Calculated properties

* Ag2InAl3 (space group Fmm2): GGA-PBEsol (remark: doubtful) lattice constant a 5.411 Å, lattice constant c 8.830 Å
* GaAlPSb (space group Pmm2): GGA-PBEsol lattice constant a 4.087 Å, lattice constant b 4.093 Å, lattice constant c 5.806 Å, density 4.264 g/cm³, mean distance to the nearest neighbour 2.462 Å
* erbium niobate (space group I-4m2), -2% (001) biaxial strain: GGA-PBEsol lattice constant a 3.913 Å, lattice constant c 11.11 Å, density 6.328 g/cm³, mean distance to the nearest neighbour 1.999 Å, shortest distance from Nb to its first shell of neighbours 1.971 Å, longest distance from Nb to its first shell of neighbours 1.982 Å
* Zr9Co2As4 (space group P4/mbm): GGA-PBE lattice constant a 12.36 Å, lattice constant c 3.715 Å
* La2InAl2Sb (space group Imm2): GGA-PBEsol lattice constant a 4.460 Å, lattice constant b 4.496 Å, lattice constant c 15.65 Å, density 6.014 g/cm³, mean distance to the nearest neighbour 2.849 Å, shortest distance from Al to its first shell of neighbours 2.559 Å
* Sr2CdOsO6 (space group Fm-3m): GGA-PBEsol lattice constant a 8.194 Å, density 6.929 g/cm³, mean distance to the nearest neighbour 2.136 Å
* ZnGe2SnO5 (space group P3m1): rVV10 lattice constant a 3.243 Å, density 5.013 g/cm³, mean distance to the nearest neighbour 2.053 Å
* Al2Zr2O7 (space group C2/m), P = 8 GPa: r2SCAN meta-GGA lattice constant a 7.511 Å, lattice constant b 6.986 Å, lattice constant c 5.051 Å, density 4.517 g/cm³, mean distance to the nearest neighbour 1.801 Å, shortest distance from Al to its first shell of neighbours 1.713 Å
* Li12Au4SO11 (space group Amm2), under uniaxial strain of +0.75% in the [010] direction: GGA-PBEsol lattice constant a 3.652 Å, lattice constant b 13.06 Å, lattice constant c 13.08 Å, density 5.745 g/cm³, mean distance to the nearest neighbour 1.947 Å, shortest distance from Au to its first shell of neighbours 1.984 Å
* TiNiSi4 (space group Amm2), at 7.5 GPa: r2SCAN meta-GGA lattice constant a 3.545 Å, lattice constant b 3.480 Å, lattice constant c 12.18 Å, density 4.839 g/cm³, mean distance to the nearest neighbour 2.426 Å, shortest distance from Ni to its first shell of neighbours 2.412 Å
* ordered Sn0.5Ge1.5SiN4 (space group Pm): GGA-PBEsol lattice constant a 7.970 Å, lattice constant b 3.072 Å, lattice constant c 8.073 Å, density 4.868 g/cm³, mean distance to the nearest neighbour 1.799 Å, β of the conventional cell 119.4 °
* K2Ni2Ge2O7 (space group P-31m): PBE+U lattice constant a 5.242 Å, lattice constant c 6.805 Å
* La2FeAlO6 (space group R-3), under uniaxial strain of -4.5% in the [0001] direction: GGA-PBEsol lattice constant a 5.438 Å, lattice constant c 12.41 Å, density 7.157 g/cm³, mean distance to the nearest neighbour 2.002 Å, shortest distance from O to its first shell of neighbours 1.883 Å, longest distance from O to its first shell of neighbours 1.912 Å
* sodium chromite (space group C2/m), P = 8 GPa: GGA-PBEsol lattice constant a 4.944 Å, lattice constant b 2.939 Å, lattice constant c 5.488 Å, density 4.693 g/cm³, mean distance to the nearest neighbour 2.052 Å, shortest distance from O to its first shell of neighbours 1.981 Å
* CaPbTi2O6 (space group P4mm), at 5 GPa: GGA-PBE lattice constant a 3.868 Å, lattice constant c 8.024 Å, density 6.072 g/cm³, mean distance to the nearest neighbour 2.010 Å, shortest distance from Ca to its first shell of neighbours 2.450 Å, longest distance from Ca to its first shell of neighbours 2.450 Å
* Cd2ZnTe3 (space group Cmc21): GGA-PBEsol lattice constant a 4.468 Å, lattice constant b 23.34 Å, lattice constant c 7.365 Å, density 5.820 g/cm³, mean distance to the nearest neighbour 2.692 Å, shortest distance from Zn to its first shell of neighbours 2.626 Å
* ScAl3O6 (space group P-3m1), -3% (0001) biaxial strain: GGA-PBEsol lattice constant a 3.022 Å, lattice constant c 11.82 Å, density 3.939 g/cm³, mean distance to the nearest neighbour 1.876 Å, shortest distance from Al to its first shell of neighbours 1.745 Å, longest distance from Al to its first shell of neighbours 1.982 Å
* PbSnO3 (space group R32): GGA-PBE lattice constant a 5.964 Å, lattice constant c 15.05 Å, density 8.038 g/cm³, mean distance to the nearest neighbour 2.187 Å [measured: PbSnO3 (phase not stated): density 8.1 g/cm³]
* lithium iodide (space group Fm-3m), P = 1 GPa: r2SCAN meta-GGA lattice constant a 5.914 Å, density 4.298 g/cm³, mean distance to the nearest neighbour 2.957 Å, shortest distance from I to its first shell of neighbours 2.957 Å, longest distance from I to its first shell of neighbours 2.957 Å, change in volume -3.976 % [measured: LiI (NaCl structure, Fm-3m) at ambient pressure: density 4.061 g/cm³ (298 K, X-ray density, X-ray diffraction); LiI (rock salt, Fm-3m) at ambient pressure: a = 6.01 Å]
* InTaAs2O (space group C2/m), P = 12 GPa: GGA-PBEsol lattice constant a 7.585 Å, lattice constant b 9.812 Å, lattice constant c 6.201 Å, density 8.397 g/cm³, mean distance to the nearest neighbour 2.297 Å, mean distance from the As site to its first shell of neighbours 2.571 Å
* InNbC2 (space group P63mc), -3% (0001) biaxial strain: GGA-PBEsol lattice constant a 3.456 Å, lattice constant c 11.31 Å, density 6.583 g/cm³, mean distance to the nearest neighbour 2.033 Å, shortest distance from In to its first shell of neighbours 2.163 Å, longest distance from In to its first shell of neighbours 2.277 Å
* Ti2Nb3N5 (space group C2/m): r2SCAN meta-GGA lattice constant a 10.31 Å, lattice constant b 3.047 Å, lattice constant c 7.512 Å, density 7.202 g/cm³, mean distance to the nearest neighbour 2.141 Å, β of the conventional cell 119.7 °
* NaHgCrF6 (space group P42nm): PBE+U lattice constant a 5.086 Å, lattice constant c 10.21 Å
* WGeSi (space group Cm): DFT-LDA lattice constant a 12.14 Å, lattice constant b 4.578 Å, lattice constant c 4.583 Å, density 11.34 g/cm³, mean distance to the nearest neighbour 2.593 Å, β of the conventional cell 101.0 °
* Fe3CoPtNi (space group P4mm), -1% (001) biaxial strain: GGA-PBEsol lattice constant a 2.614 Å, lattice constant c 10.27 Å, density 11.36 g/cm³, mean distance to the nearest neighbour 2.472 Å, shortest distance from Ni to its first shell of neighbours 2.470 Å, longest distance from Ni to its first shell of neighbours 2.614 Å
* Ag2Cu3InSn2 (space group Pm), -2% (100) biaxial strain: r2SCAN meta-GGA lattice constant a 5.486 Å, lattice constant b 4.108 Å, lattice constant c 6.335 Å, density 8.871 g/cm³, mean distance to the nearest neighbour 2.651 Å, shortest distance from Cu to its first shell of neighbours 2.493 Å
* ordered ScGa0.5Al0.5O3 (space group R3): GGA-PBEsol lattice constant a 5.103 Å, lattice constant c 13.74 Å, density 4.544 g/cm³, mean distance to the nearest neighbour 1.945 Å, shortest distance from Al to its first shell of neighbours 1.896 Å, longest distance from Al to its first shell of neighbours 1.978 Å
* TmFe8CoGe2 (space group I41/amd): GGA-PBE lattice constant a 10.06 Å, lattice constant c 6.287 Å
* vacancy-ordered double perovskite cesium hafnium iodide: GGA-PBEsol lattice constant a 11.52 Å, density 5.236 g/cm³, mean distance to the nearest neighbour 3.105 Å, shortest distance from Hf to its first shell of neighbours 2.828 Å, longest distance from Hf to its first shell of neighbours 2.828 Å [measured: a = 11.609 Å (K2PtCl6 type)]
* Ti3Mn3InSb (space group Amm2), +1.6% (001) biaxial strain: GGA-PBEsol (remark: doubtful) lattice constant a 4.519 Å, lattice constant b 6.260 Å, lattice constant c 8.889 Å, density 7.198 g/cm³, mean distance to the nearest neighbour 2.531 Å, shortest distance from Ti to its first shell of neighbours 2.419 Å
* Zr4MoC5 (space group R-3m), under uniaxial strain of +2.4% in the [0001] direction: r2SCAN meta-GGA lattice constant a 3.261 Å, lattice constant c 41.10 Å, density 6.858 g/cm³, mean distance to the nearest neighbour 2.312 Å, shortest distance from Mo to its first shell of neighbours 2.247 Å, longest distance from Mo to its first shell of neighbours 2.247 Å
* MgZn2O3 (space group Cm), +1.6% (001) biaxial strain: DFT-LDA lattice constant a 16.95 Å, lattice constant b 3.273 Å, lattice constant c 5.018 Å, density 4.845 g/cm³, mean distance to the nearest neighbour 1.960 Å, shortest distance from O to its first shell of neighbours 1.950 Å